PET-OMat-S (machine-learned potential) gives LaMnP2 (R-3m) an E_f of -0.88 eV atom⁻¹.
AM05 gives Mg3Pb4S3Se4 (R3m) (remark: doubtful: it includes the strain energy of another functional's geometry) an E_f of -0.85 eV atom⁻¹.